- 3C-silicon carbide, Ni substituting for C (Ni_C): DD-RSH-CAM (remark: less sure for a partly filled d or f shell; this method missed its lab check) transition level above valence band (+2/+1) 1.80 eV, transition level below conduction band (+2/+1) 0.64 eV, transition level above valence band (+1/0) 2.18 eV, transition level below conduction band (+1/0) 0.27 eV
- InGaZnO4 (space group P2/m), vacancy of Zn next to interstitial H, with its cations ordered, net spin 1 μB at charge +2 and 0 μB at charge +1: DFT-r2SCAN (remark: one charge would lose its carrier to a band; this method missed its lab check) transition level above valence band (+2/+1) -0.26 eV, transition level below conduction band (+2/+1) 2.05 eV
- anatase titanium dioxide, Ca substituting for Ti (Ca_Ti): DD-RSH-CAM transition level above valence band (+2/+1) 1.42 eV, transition level below conduction band (+2/+1) 3.24 eV, transition level above valence band (+1/-1) 1.57 eV, transition level below conduction band (+1/-1) 3.09 eV, transition level above valence band (-1/-2) 1.96 eV, transition level below conduction band (-1/-2) 2.70 eV
- W-site Ga in free-standing 2H-WSe2 single layer: DFT-HSE06 (remark: a charge is only barely stable; such values missed their lab check) transition level above valence band (+1/0) 0.02 eV, transition level below conduction band (+1/0) 2.05 eV, transition level relative to the vacuum level (+1/0) -5.45 eV, transition level above valence band (-1/-2) 1.99 eV, transition level below conduction band (-1/-2) 0.08 eV, transition level relative to the vacuum level (-1/-2) -3.48 eV
- monoclinic hafnium oxide (space group P21/c), Mo substituting for Hf (Mo_Hf): r2SCAN with HSE06 band edges (remark: less sure for a partly filled d or f shell; the host's gap may be too narrow) transition level above valence band (+2/+1) 2.11 eV, transition level below conduction band (+2/+1) 3.58 eV, transition level above valence band (+1/0) 2.66 eV, transition level below conduction band (+1/0) 3.03 eV, transition level above valence band (0/-1) 3.94 eV, transition level below conduction band (0/-1) 1.74 eV
- a vacancy of Se in free-standing monolayer 1T-SnSe2: DFT-HSE06 (remark: such values missed their lab check) transition level above valence band (+2/+1) 0.57 eV, transition level below conduction band (+2/+1) 0.95 eV, transition level relative to the vacuum level (+2/+1) -6.01 eV, transition level above valence band (+1/0) 0.84 eV, transition level below conduction band (+1/0) 0.68 eV, transition level relative to the vacuum level (+1/0) -5.74 eV
- diamond cubic silicon (space group Fd-3m), Ir interstitial defect (Ir_i), minimum-energy configuration at every charge state: DFT-r2SCAN transition level above valence band (0/-1) 0.40 eV, pressure coefficient of the transition level's height above the valence band (0/-1) -23 meV/GPa, pressure coefficient of the transition level's depth below the conduction band (0/-1) 5 meV/GPa
- beta-silicon nitride (space group P63/m), Os substituting for Si (Os_Si), total magnetic moment 1 μB for q = -1 and 0 μB for q = -2, metastable configuration at q = -2: DFT-r2SCAN (remark: one charge is never the lowest (negative U); a lower electronic state was found; this method missed its lab check) transition level above valence band (-1/-2) 4.00 eV, transition level below conduction band (-1/-2) 0.99 eV
- rhombohedral yttrium oxyfluoride (space group R-3m), Ru interstitial defect (Ru_i): DFT-HSE06 (remark: a lower state may be missing; less sure for a partly filled d or f shell; the host's gap may be too narrow; this method missed its lab check) transition level above valence band (0/-2) 5.72 eV, transition level below conduction band (0/-2) 0.91 eV
- alpha-Al2O3 (space group R-3c), interstitial Mo: r2SCAN with HSE06 band edges (remark: a lower state may be missing; less sure for a partly filled d or f shell; an unsure finite-size correction; the host's gap may be too narrow; the guest may have taken a host atom's site) transition level above valence band (+5/+4) 1.24 eV, transition level below conduction band (+5/+4) 6.87 eV, transition level above valence band (+4/+3) 2.44 eV, transition level below conduction band (+4/+3) 5.66 eV, transition level above valence band (+3/+2) 4.49 eV, transition level below conduction band (+3/+2) 3.62 eV
- Mn on W's site beside an adatom of H in free-standing monolayer 2H-WS2: r2SCAN+rVV10 (remark: such values missed their lab check) transition level above valence band (-1/-2) 2.78 eV, transition level below conduction band (-1/-2) -0.80 eV, transition level relative to the vacuum level (-1/-2) -3.18 eV
- zinc-blende GeSi (space group F-43m), Mg on Ge's site: DD-RSH-CAM (remark: a charge may not be stable) transition level above valence band (0/-1) 0.47 eV, transition level below conduction band (0/-1) 0.53 eV, transition level above valence band (-1/-2) 0.66 eV, transition level below conduction band (-1/-2) 0.34 eV
- wurtzite beryllium oxide (space group P63mc), La substituting for Be (La_Be): DD-RSH-CAM (remark: less sure for a partly filled d or f shell; the carriers may be the host's own; a charge may not be stable; the host's gap may be too wide; this method missed its lab check) transition level above valence band (+2/+1) 1.18 eV, transition level below conduction band (+2/+1) 10.49 eV
- substitutional Ge on the In site in freestanding InSe monolayer: DFT-HSE06 (remark: such values missed their lab check) transition level above valence band (+1/0) 1.68 eV, transition level below conduction band (+1/0) 0.59 eV, transition level relative to the vacuum level (+1/0) -4.76 eV, transition level above valence band (0/-1) 2.12 eV, transition level below conduction band (0/-1) 0.15 eV, transition level relative to the vacuum level (0/-1) -4.32 eV
- monoclinic zirconia, Ru substituting for Zr (Ru_Zr), total magnetization (μB): 3 for q = +1, 2 for q = 0: DD-r2SCAN transition level above valence band (+1/0) 2.28 eV, transition level below conduction band (+1/0) 3.73 eV
- S-site In in free-standing 2H-MoS2 single layer: rev-vdW-DF2 (remark: such values missed their lab check) transition level above valence band (+1/0) 0.57 eV, transition level below conduction band (+1/0) 1.16 eV, transition level relative to the vacuum level (+1/0) -5.59 eV, transition level above valence band (0/-1) 1.56 eV, transition level below conduction band (0/-1) 0.17 eV, transition level relative to the vacuum level (0/-1) -4.60 eV
- V_Mo substitution paired with a neighbouring Te vacancy in unsupported monolayer 2H-MoTe2: dielectric-dependent range-separated hybrid r2SCAN (remark: such values missed their lab check) transition level above valence band (+1/0) 0.21 eV, transition level below conduction band (+1/0) 1.70 eV, transition level relative to the vacuum level (+1/0) -5.19 eV, transition level above valence band (0/-1) 0.99 eV, transition level below conduction band (0/-1) 0.91 eV, transition level relative to the vacuum level (0/-1) -4.41 eV
- alpha-quartz silica (space group P3221), Ir substituting for Si (Ir_Si), total magnetization (μB): 1 for q = +2, 0 for q = +1: HISS (remark: this method missed its lab check) transition level above valence band (+2/+1) 0.43 eV, transition level below conduction band (+2/+1) 8.54 eV
- zinc blende boron nitride, B-on-N antisite defect (B_N), minimum-energy configuration at every charge state: DFT-r2SCAN (remark: the spin is unsure; not checked against measurements) transition level above valence band (0/-1) 2.02 eV, pressure coefficient of the transition level's height above the valence band (0/-1) 2 meV/GPa, pressure coefficient of the transition level's depth below the conduction band (0/-1) 1 meV/GPa
- HfZrO4 (space group Pc), vacancy of Hf, an ordered alloy, in its lowest form at each charge: DFT-HSE06 (remark: not checked against measurements) transition level above valence band (-2/-4) 1.96 eV, pressure coefficient of the transition level's height above the valence band (-2/-4) 17 meV/GPa, pressure coefficient of the transition level's depth below the conduction band (-2/-4) -6 meV/GPa
- Ni interstitial in a-CaMgSi2O6, lowest-energy site per supercell, averaged over supercells: HSE06 on r2SCAN geometries (remark: not checked against measurements; a learned potential made the glass) transition level above valence band (+2/+1) 3.08 eV, transition level above valence band (+1/0) 4.43 eV, transition level above valence band (0/-1) 4.64 eV
- Br substituting for S in free-standing monolayer 1T-HfS2: rev-vdW-DF2 (remark: a shallow level, mostly set by the cell's size; depends on the cell's size; such values missed their lab check) transition level above valence band (+1/0) 0.99 eV, transition level below conduction band (+1/0) 0.23 eV, transition level relative to the vacuum level (+1/0) -5.53 eV
- Ti substituting for Se in free-standing monolayer 1T-PtSe2: rev-vdW-DF2 (remark: the same atoms are lower as another defect; such values missed their lab check) transition level above valence band (+1/0) -0.21 eV, transition level below conduction band (+1/0) 1.52 eV, transition level relative to the vacuum level (+1/0) -6.07 eV, transition level above valence band (0/-1) 1.33 eV, transition level below conduction band (0/-1) -0.03 eV, transition level relative to the vacuum level (0/-1) -4.53 eV
- wurtzite aluminum nitride, Al vacancy defect (Vac_Al), total magnetic moment 1 μB for q = -2 and 0 μB for q = -3, metastable configuration at q = -2: DFT-r2SCAN (remark: this method missed its lab check) transition level above valence band (-2/-3) 2.32 eV, transition level below conduction band (-2/-3) 2.59 eV